Computed values

IGZO [R3m], Pt substituting for In, modeled as ordered, net charge +1 per defect, ignoring phonon scattering by free carriers, mean over all directions by HSE06 (partly with r2SCAN force constants) + T-matrix and Boltzmann transport (remark: the same calculation in r2SCAN missed its lab check on dopants that give free carriers; the defect's scattering is probably a little low; the real, disordered material conducts heat much less well) => n_defect for a 10% reduction in κL at 300 K 1.1e+20 per cm³
zinc-blende GeSi [F4̄3m], Fe substituting for Ge, ordered cell, neutral defect by HSE06 (partly with r2SCAN force constants) + T-matrix and Boltzmann transport (remark: the same calculation in r2SCAN missed its lab check; from a small supercell, whose images affect the defect strongly; the real, disordered material conducts heat much less well) => n_defect for a 10% reduction in κL at 300 K 1.5e+19 per cm³, n_defect for a 50% reduction in κL at 300 K 1.9e+20 per cm³
carbon [Fd3̄m], substitutional Na dopant, neutral defect with 3 unpaired electrons by HSE06 (partly with r2SCAN force constants) + T-matrix and Boltzmann transport (remark: the same calculation in r2SCAN missed its lab check; leaves out scattering by the defect's spin or reorientation; from a small supercell, whose images affect the defect strongly; rough, as an atom is too loosely held to be harmonic) => n_defect for a 10% reduction in κL at 300 K 1.7e+18 per cm³, n_defect for a 50% reduction in κL at 300 K 2.3e+19 per cm³
zinc-blende gallium(III) antimonide [F4̄3m], Zn substituting for Ga, q = -1, no scattering by free electrons or holes by HSE06 (partly with r2SCAN force constants) + T-matrix and Boltzmann transport (remark: the same calculation in r2SCAN missed its lab check on dopants that give free carriers; the defect's scattering is probably a little low) => n_defect for a 10% reduction in κL at 300 K 8.2e+19 per cm³
beta-trisilicon tetranitride, P substituting for Si, P relaxed into a vacancy–P_i-like complex with q = -1, phonon–electron scattering omitted, directional avg. by PBEsol (partly with r2SCAN force constants) + T-matrix and Boltzmann transport (remark: the same calculation in r2SCAN missed its lab check on dopants that give free carriers; the defect's scattering is probably a little low; this method makes the pure crystal's conductivity far too high; a defect's relative effect may be much too large) => n_defect for a 10% reduction in κL at 300 K 9.8e+18 per cm³, n_defect for a 50% reduction in κL at 300 K 1.5e+20 per cm³
periclase (magnesia), Cr substituting for Mg, charge state +1, 3 unpaired electrons, free-carrier scattering neglected by HSE06 (partly with r2SCAN force constants) + T-matrix and Boltzmann transport (remark: the same calculation in r2SCAN missed its lab check on dopants that give free carriers; the defect's scattering is probably a little low; leaves out scattering by the defect's spin or reorientation) => n_defect for a 10% reduction in κL at 300 K 1.1e+20 per cm³
4H-SiC [P63mc], Mo on C's site, 4H polytype, hexagonal (h) C site, neutral, Mo relaxed off the site, like an interstitial beside a vacancy, averaged over directions by r2SCAN + T-matrix and Boltzmann transport (remark: this method missed its lab check) => n_defect for a 10% reduction in κL at 300 K 1.5e+18 per cm³, n_defect for a 50% reduction in κL at 300 K 2.9e+19 per cm³
cubic boron monoarsenide [F4̄3m], Cr substituting for B, charge state +1, 2 unpaired electrons, free-carrier scattering neglected by HSE06 (partly with r2SCAN force constants) + T-matrix and Boltzmann transport (remark: the same calculation in r2SCAN missed its lab check on dopants that give free carriers; leaves out scattering by the defect's spin or reorientation; from a small supercell, whose images affect the defect strongly) => n_defect for a 10% reduction in κL at 300 K 3.6e+17 per cm³, n_defect for a 50% reduction in κL at 300 K 3.8e+18 per cm³
zinc-blende indium(III) phosphide, Re substituting for In, charge state q = 0 by PBEsol (partly with r2SCAN force constants) + T-matrix and Boltzmann transport (remark: the same calculation in r2SCAN missed its lab check; from a small supercell, whose images affect the defect strongly) => n_defect for a 10% reduction in κL at 300 K 7.3e+18 per cm³, n_defect for a 50% reduction in κL at 300 K 1.2e+20 per cm³
diamond cubic Si [Fd-3m], Au on Si's site, charge -1, no free-carrier scattering by r2SCAN + T-matrix and Boltzmann transport (remark: this method missed its lab check on dopants that give free carriers; rough, as its electronic state depends on the k-points; sensitive to a small gap between the defect's levels) => n_defect for a 10% reduction in κL at 300 K 8.2e+17 per cm³, n_defect for a 50% reduction in κL at 300 K 2.3e+19 per cm³
monoclinic hafnium dioxide [P2₁/c], H substituting for O, three-coordinate oxygen site, charge state +1, without electron-phonon scattering, orientationally averaged by HSE06 (partly with r2SCAN force constants) + T-matrix and Boltzmann transport (remark: the same calculation in r2SCAN missed its lab check on dopants that give free carriers; the defect's scattering is probably a little low; the host's anharmonic force constants fit less well than usual) => n_defect for a 10% reduction in κL at 300 K 1.4e+20 per cm³
cubic gallium(III) phosphide, Na substituting for Ga, q = -2, no scattering by free electrons or holes by HSE06 (partly with r2SCAN force constants) + T-matrix and Boltzmann transport (remark: the same calculation in r2SCAN missed its lab check on dopants that give free carriers; the defect's scattering is probably a little low) => n_defect for a 10% reduction in κL at 300 K 1e+18 per cm³, n_defect for a 50% reduction in κL at 300 K 2.4e+19 per cm³
β-Ga2O3 [C2/m], vacancy on O's site, fourfold O site, neutral, averaged over directions by r2SCAN + T-matrix and Boltzmann transport (remark: this method missed its lab check; a lower structure may have been missed; this charge state may not be the stable one) => n_defect for a 10% reduction in κL at 300 K 4.2e+19 per cm³, n_defect for a 50% reduction in κL at 300 K 7.9e+20 per cm³
cubic indium(III) arsenide [F4̄3m], Fe substituting for In, neutral defect with 5 unpaired electrons by r2SCAN + T-matrix and Boltzmann transport (remark: this method missed its lab check; leaves out scattering by the defect's spin or reorientation; the host's gap nearly or wholly closes in this functional) => n_defect for a 10% reduction in κL at 300 K 3.4e+19 per cm³, n_defect for a 50% reduction in κL at 300 K 5.2e+20 per cm³
wurtzite beryllia [P6₃mc], Sb substituting for Be, charge state +1, free-carrier scattering neglected, directionally averaged by r2SCAN + T-matrix and Boltzmann transport (remark: this method missed its lab check on dopants that give free carriers; the defect's scattering is probably a little low) => n_defect for a 10% reduction in κL at 300 K 3.5e+18 per cm³, n_defect for a 50% reduction in κL at 300 K 3.9e+19 per cm³
rutile germanium oxide, As substituting for Ge, charge state +1, free-carrier scattering neglected, directionally averaged by r2SCAN + T-matrix and Boltzmann transport (remark: this method missed its lab check on dopants that give free carriers; the defect's scattering is probably a little low; the change in the bonds probably reaches beyond the atoms calculated) => n_defect for a 10% reduction in κL at 300 K 3.1e+20 per cm³
BN [F-43m], interstitial Si, neutral by r2SCAN + T-matrix and Boltzmann transport (remark: this method missed its lab check) => n_defect for a 10% reduction in κL at 300 K 2.3e+18 per cm³, n_defect for a 50% reduction in κL at 300 K 3e+19 per cm³
rutile stannic oxide [P4₂/mnm], Ge substituting for Sn, neutral defect, directionally averaged by HSE06 (partly with r2SCAN force constants) + T-matrix and Boltzmann transport (remark: the same calculation in r2SCAN missed its lab check) => n_defect for a 10% reduction in κL at 300 K 1.1e+20 per cm³
α-aluminium oxide [R3̄c], S substituting for O, neutral defect, directionally averaged by HSE06 (partly with r2SCAN force constants) + T-matrix and Boltzmann transport (remark: the same calculation in r2SCAN missed its lab check) => n_defect for a 10% reduction in κL at 300 K 6.2e+19 per cm³
bixbyite indium sesquioxide [Ia3̄], Mo substituting for In, C2 site of the In sublattice, net charge +3, ignoring scattering by free electrons and holes by PBEsol (partly with r2SCAN force constants) + T-matrix and Boltzmann transport (remark: the same calculation in r2SCAN missed its lab check on dopants that give free carriers; the defect's scattering is probably a little low) => n_defect for a 10% reduction in κL at 300 K 3.9e+19 per cm³, n_defect for a 50% reduction in κL at 300 K 7.7e+20 per cm³
diamond-cubic germanium, substitutional C dopant, charge state q = 0 by HSE06 (partly with r2SCAN force constants) + T-matrix and Boltzmann transport (remark: the same calculation in r2SCAN missed its lab check) => n_defect for a 10% reduction in κL at 300 K 3e+19 per cm³, n_defect for a 50% reduction in κL at 300 K 6.1e+20 per cm³
zinc-blende GaAs [F-43m], interstitial B, charge +1, no free-carrier scattering by HSE06 (partly with r2SCAN force constants) + T-matrix and Boltzmann transport (remark: the same calculation in r2SCAN missed its lab check on dopants that give free carriers; the defect's scattering is probably a little low; from a small supercell, whose images affect the defect strongly) => n_defect for a 10% reduction in κL at 300 K 6.5e+18 per cm³, n_defect for a 50% reduction in κL at 300 K 1.1e+20 per cm³
wurtzite gallium(III) nitride, interstitial H atom, charge state -1, free-carrier scattering neglected, directionally averaged by PBEsol (partly with r2SCAN force constants) + T-matrix and Boltzmann transport (remark: the same calculation in r2SCAN missed its lab check on dopants that give free carriers; the defect's scattering is probably a little low) => n_defect for a 10% reduction in κL at 300 K 1.8e+19 per cm³, n_defect for a 50% reduction in κL at 300 K 2.5e+20 per cm³
B3 aluminium arsenide, interstitial O atom, q = -2, no scattering by free electrons or holes by r2SCAN + T-matrix and Boltzmann transport (remark: this method missed its lab check on dopants that give free carriers; the defect's scattering is probably a little low) => n_defect for a 10% reduction in κL at 300 K 2.7e+18 per cm³, n_defect for a 50% reduction in κL at 300 K 3.7e+19 per cm³
aluminium antimonide [F4̄3m], Si substituting for Al, q = +1, no scattering by free electrons or holes by HSE06 (partly with r2SCAN force constants) + T-matrix and Boltzmann transport (remark: the same calculation in r2SCAN missed its lab check on dopants that give free carriers; the defect's scattering is probably a little low) => n_defect for a 10% reduction in κL at 300 K 2.6e+19 per cm³, n_defect for a 50% reduction in κL at 300 K 4.8e+20 per cm³
wurtzite zinc(II) oxide [P6₃mc], P substituting for Zn, charge state +3, free-carrier scattering neglected, directionally averaged by r2SCAN + T-matrix and Boltzmann transport (remark: this method missed its lab check on dopants that give free carriers; the defect's scattering is probably a little low) => n_defect for a 10% reduction in κL at 300 K 5.5e+18 per cm³, n_defect for a 50% reduction in κL at 300 K 8.9e+19 per cm³
wurtzite AlN [P63mc], H on N's site, neutral, H relaxed off the site, like an interstitial beside a vacancy, averaged over directions by r2SCAN + T-matrix and Boltzmann transport (remark: this method missed its lab check) => n_defect for a 10% reduction in κL at 300 K 4e+18 per cm³, n_defect for a 50% reduction in κL at 300 K 5.5e+19 per cm³